ZnWO₄·H₂O in No. 2 by DFT (PBEsol) => formation energy -1.65 eV/atom
Ca2InSbSe4 in Cmmm by rev-vdW-DF2 => formation energy -1.21 eV/atom
Li₂HgPb in No. 225 by r2SCAN+rVV10 => formation energy -0.33 eV/atom
V₃Mo₃P₂ in No. 23 by DFT (r2SCAN) => formation energy -0.54 eV/atom
anti-PbCl2-type Rb₂S by r2SCAN+rVV10 => formation energy -1.23 eV/atom [observed: Rb2S (Fm-3m): formation enthalpy = -83.2 kcal/mol (298 K)]
Mo₁₁Rh in No. 71 by DFT (r2SCAN) => formation energy 0.05 eV/atom
CsAg₂PS₄ in No. 5 by DFT (PBEsol) => formation energy -0.49 eV/atom
PbOsO₃ in No. 2 by DFT (r2SCAN) => formation energy -1.08 eV/atom
DyAuIn in No. 189 by DFT (r2SCAN) => formation energy -0.87 eV/atom
Nb3Be2 in P4/mbm by DFT (PBE) => formation energy -0.13 eV/atom
NaSrAg₂P₂ in No. 164 by DFT (r2SCAN) => formation energy -0.55 eV/atom
K₂SrCu in No. 166 by DFT (PBEsol) => formation energy -0.02 eV/atom
Li6GeSi in Imma by DFT (r2SCAN) => formation energy -0.27 eV/atom
Li₂BiI₂ in No. 164 by r2SCAN+rVV10 => formation energy -1.04 eV/atom
Rb₂Ge₂O₃ in No. 166 by hybrid DFT (HSE06) => formation energy -1.42 eV/atom
AgAlSiTe4 in Pc by DFT (r2SCAN) => formation energy -0.28 eV/atom
AuSb₈ in No. 164 by DFT (r2SCAN) => formation energy 0.03 eV/atom
LaSnTaO₆ in No. 150 by DFT (PBEsol) => formation energy -2.72 eV/atom
LiScCu₂Al₄ in No. 139 by DFT (r2SCAN) => formation energy -0.29 eV/atom
Sc₂NH in No. 156 by DFT (r2SCAN) => formation energy -1.32 eV/atom
PbSiO₄ in No. 141 by DFT (r2SCAN) => formation energy -1.86 eV/atom
NaPdCd₂ in No. 63 by DFT (r2SCAN) => formation energy -0.26 eV/atom
BaRe₂O₈ in No. 87 by DFT (r2SCAN) => formation energy -2.19 eV/atom
LuAg₄Zn₂ in No. 139 by DFT (r2SCAN) => formation energy -0.14 eV/atom
InSn₈ in No. 74 by r2SCAN+rVV10 => formation energy 0.08 eV/atom
Be₂VO₃F₃ in No. 24 by DFT (r2SCAN) => formation energy -3.02 eV/atom
PaON in P4/nmm by r2SCAN+rVV10 => formation energy -3.08 eV/atom
SnGeO₃ in No. 148 by hybrid DFT (HSE06) => formation energy -1.55 eV/atom
Rb2NaBiCl6 in R-3 by r2SCAN+rVV10 => formation energy -1.88 eV/atom
Rb₂AgPdCl₅ in No. 123 by hybrid DFT (HSE06) => formation energy -1.32 eV/atom
LaRu2GeP in I4mm by optB86b-vdW => formation energy -0.89 eV/atom
Ir₃Pd₃Pt₄H₂ in No. 115 by DFT (r2SCAN) => formation energy -0.03 eV/atom